At the transition-state theory on rev-vdW-DF2//r²SCAN+rVV10 level, MoO2Cl2 adsorbed on a full inhibitor layer of 2,2,6,6-tetramethyl-3,5-heptanedione (enol) (bound by Hthd + OH* → C11H19O2* + H2O; 1.4 per nm²) on amorphous SiO2 surface with an OH density of 4.1 nm⁻² (1.45 nm² cell, gas at 10 Pa) (remark: not checked against measurements; one patch of a glass that a learned potential made; the reference layer relaxed to a lower form; the slab has a lower form; with estimated vibrations) shows a log₁₀ of the equilibrium fractional surface coverage of the undissociated molecule at 400 °C, reactions excluded of -10.4.

According to transition-state theory on optB88-vdW//r²SCAN+rVV10, MoCl5 adsorbed on a full inhibitor layer of butyltrihydroxysilane (bound by Si(nBu)(OH)3 + OH* → SiC4H11O3* + H2O; 3.6 per nm²), less one molecule per cell, on amorphous Al2O3 surface with an OH density of 7.2 nm⁻² (1.11 nm² cell, gas at 10 Pa) (remark: not checked against measurements; one patch of a glass that a learned potential made; the reference layer relaxed to a lower form; the slab has a lower form; with estimated vibrations) has a log₁₀ of the equilibrium fractional surface coverage of the undissociated molecule at 400 °C, reactions excluded of -2.4.

According to transition-state theory on optB88-vdW//r²SCAN+rVV10, (cyclopentadienyl)tris(dimethylamido)hafnium adsorbed on a full inhibitor layer of butylamine (bound by BuNH2 → C4H10N* + ½ H2; 6.1 per nm²) on bare Cu(111) (1.48 nm² cell, gas at 10 Pa) (remark: not checked against measurements; with estimated vibrations) has a log₁₀ of the equilibrium fractional surface coverage of the undissociated molecule at 250 °C, reactions excluded of -9.7.

According to transition-state theory on rev-vdW-DF2//r²SCAN+rVV10, WCl5 adsorbed on a full inhibitor layer of aniline (bound by aniline → C6H6N* + ½ H2; 2.0 per nm²), less one molecule per cell, on bare tungsten(110) (1.48 nm² cell, gas at 10 Pa) (remark: not checked against measurements; with estimated vibrations) has a log₁₀ of the equilibrium fractional surface coverage of the undissociated molecule at 400 °C, reactions excluded of 0.0.

At the transition-state theory on ωB97M-V//r²SCAN+rVV10 level, (cyclopentadienyl)tris(dimethylamido)hafnium adsorbed on a full inhibitor layer of butylphosphonic acid (bound by BuPO3H2 + OH* → PC4H10O3* + H2O; 3.3 per nm²), less one molecule per cell, on amorphous HfO2 surface with an OH density of 6.7 nm⁻² (1.19 nm² cell, gas at 10 Pa) (remark: not checked against measurements; one patch of a glass that a learned potential made; with estimated vibrations) shows a log₁₀ of the equilibrium fractional surface coverage of the undissociated molecule at 250 °C, reactions excluded of -3.3.

According to transition-state theory on r²SCAN+rVV10, RuO4 adsorbed on a full inhibitor layer of methanesulfonic acid (bound by MeSO3H → CH3SO3* + ½ H2; 5.7 per nm²), less one molecule per cell, on bare ruthenium(0001) (1.57 nm² cell, gas at 10 Pa) (remark: not checked against measurements; with estimated vibrations) has a log₁₀ of the equilibrium fractional surface coverage of the undissociated molecule at 250 °C, reactions excluded of 0.0.

At the transition-state theory on ωB97M-V//r²SCAN+rVV10 level, dicarbonyl(cyclopentadienyl)(ethyl)ruthenium adsorbed on a full inhibitor layer of acetic acid (bound by AcOH + NH2* → C2H3O2* + NH3; 4.3 per nm²) on NH2/NH-terminated amorphous Si3N4 (4.3 NH2/nm², 4.3 NH/nm²) (1.16 nm² cell, gas at 10 Pa) (remark: not checked against measurements; one patch of a glass that a learned potential made; the slab has a lower form; with estimated vibrations) shows a log₁₀ of the equilibrium fractional surface coverage of the undissociated molecule at 250 °C, reactions excluded of -5.8.